DFT results

Compound; Symmetry; Functional; Result
lithium beryllium silicate (Li2BeSiO4); Pc; an optimally tuned hybrid (PBE-based); "calculated excess of the least direct gap over the band gap, by the optimally tuned hybrid 0.29 eV; tuned share of exact exchange at short range 37.2 %; spread of the Wannier function that it's tuned on 0.90 Å²"
Ag2GeSe2S; Cmc21; an optimally tuned hybrid (PBE-based, with a spin-orbit correction); calculated excess of the least direct gap over the band gap, by the optimally tuned hybrid 0.25 eV
chalcopyrite BeSnP2; -; an optimally tuned hybrid (PBE-based, with a spin-orbit correction); calculated excess of the least direct gap over the band gap, by the optimally tuned hybrid 0.13 eV
ordered LiMg0.5Zn0.5N; R3m; an optimally tuned hybrid (PBE-based, with a spin-orbit correction); calculated excess of the least direct gap over the band gap, by the optimally tuned hybrid 0.00 eV
LiSrAs; Pnma; an optimally tuned hybrid (PBE-based, with a spin-orbit correction); calculated excess of the least direct gap over the band gap, by the optimally tuned hybrid 0.00 eV
aluminium nitride (AlN); -; an optimally tuned hybrid (PBE-based); "calculated excess of the least direct gap over the band gap, by the optimally tuned hybrid 0.00 eV; tuned share of exact exchange at short range 30.0 %; spread of the Wannier function that it's tuned on 1.29 Å²"
Zn2HfO4; C2/m; an optimally tuned hybrid (PBE-based, with a spin-orbit correction); calculated excess of the least direct gap over the band gap, by the optimally tuned hybrid 0.00 eV
bismuth orthotantalate (BiTaO4); P-1; an optimally tuned hybrid (PBE-based, with a spin-orbit correction); calculated excess of the least direct gap over the band gap, by the optimally tuned hybrid 0.02 eV
RbAlTe2; I4/mcm; an optimally tuned hybrid (PBE-based, with a spin-orbit correction); calculated excess of the least direct gap over the band gap, by the optimally tuned hybrid 0.42 eV
perovskite lanthanum yttriate; -; an optimally tuned hybrid (PBE-based, with a spin-orbit correction); calculated excess of the least direct gap over the band gap, by the optimally tuned hybrid 0.03 eV
monoclinic LiYO2; P21/c; an optimally tuned hybrid (PBE-based, with a spin-orbit correction); calculated excess of the least direct gap over the band gap, by the optimally tuned hybrid 0.00 eV
magnesium dinitrate (Mg(NO3)2); Pa-3; an optimally tuned hybrid (PBE-based); "calculated excess of the least direct gap over the band gap, by the optimally tuned hybrid 0.00 eV; tuned share of exact exchange at short range 35.9 %; spread of the Wannier function that it's tuned on 1.82 Å²"
Al2SiTe; I-42d; an optimally tuned hybrid (PBE-based, with a spin-orbit correction); calculated excess of the least direct gap over the band gap, by the optimally tuned hybrid 0.00 eV
RbSn3As3; Pnma; an optimally tuned hybrid (PBE-based, with a spin-orbit correction); calculated excess of the least direct gap over the band gap, by the optimally tuned hybrid 0.18 eV
ilmenite zinc tin trioxide; -; an optimally tuned hybrid (PBE-based, with a spin-orbit correction); calculated excess of the least direct gap over the band gap, by the optimally tuned hybrid 0.07 eV
NaGe2N3; Cmc21; an optimally tuned hybrid (PBE-based, with a spin-orbit correction); calculated excess of the least direct gap over the band gap, by the optimally tuned hybrid 0.12 eV